Simulation summary

Compound & Space group & Method & Remark & Calculated bandgap [eV] & experiment \\
\hline
Ba$_{3}$As$_{2}$O$_{6}$ & P$\bar{1}$, #2 & HSE06 & - & 4.58 & - \\
magnesium hafnate & R3c, #161 & r2SCAN & - & 5.90 & - \\
stillwellite-type BaBAsO$_{5}$ & - & HSE06 & - & 5.82 & - \\
AgGaTeSe & I2$_{1}$2$_{1}$2$_{1}$, #24 & HSE06 & - & 1.33 & - \\
RbCaAs & P4/nmm, #129 & HSE06 & - & 2.11 & - \\
Sr$_{2}$Al$_{2}$SiO$_{7}$ & P2$_{1}$, #4 & HSE06 & - & 5.98 & Sr2Al2SiO7 (tetragonal, P-421m): optical gap 5.72 eV (powder, host absorption edge, undoped, diffuse reflectance) \\
LuInO$_{3}$ & P6$_{3}$cm, #185 & r2SCANh & - & 3.16 & - \\
Gd(C$_{6}$H$_{4}$O$_{3}$N)(SO$_{4}$)·2H$_{2}$O & P$\bar{1}$, #2 & HSE06 & - & 4.02 & - \\
LiBeH$_{3}$ & C2, #5 & r2SCAN & - & 5.10 & - \\
Ca$_{5}$(BO$_{3}$)$_{3}$F & Cm, #8 & r2SCAN & - & 4.91 & - \\
Ag$_{6}$AuIn & P$\bar{6}$m2, #187 & HSE06 & - & 0.00 & - \\
HfMnSi & Pnma & r2SCAN & - & 0.00 & - \\
Cs2Li2GeO4 & P-1 & HSE06 & - & 5.32 & - \\
Pb$_{3}$SiTe$_{4}$ & Pm$\bar{3}$m, #221 & HSE06 & without spin-orbit coupling & 0.45 & - \\
Mg$_{3}$TeSe$_{2}$ & Cc, #9 & HSE06 & - & 3.25 & - \\
YSb$_{3}$Te$_{6}$ & R3m, #160 & HSE06 & - & 0.84 & - \\